First-principles data

With RPBE ΔSCF on r2SCAN+rVV10 geometries, we obtain for a surface Co atom (bonded to H and 9 Co; level with the adsorbate-free surface's top heavy atom; one of 2 alike) beside reacted B2H6 (split into B2H5 (on Co) and H (on Co)) on bare Co(0001) slab (surface concentration Γ = 1.19 nm⁻²) (remark: its lab check passed, but had no case like this; its calibration, in a metal, may not carry over; other products may be lower; about the mean of a spin-split line) a core-level Co 2p3/2 binding energy (from the Fermi level, calibrated to one measured line) of 778.17 eV.